InGaB2As3Sb in Cm, monoclinic
functional: OFR2
remark: doubtful: it includes the strain energy of another functional's geometry
ΔE_mix vs. Cm In2B2As3Sb and Cm Ga2B2As3Sb: -6.066 meV/atom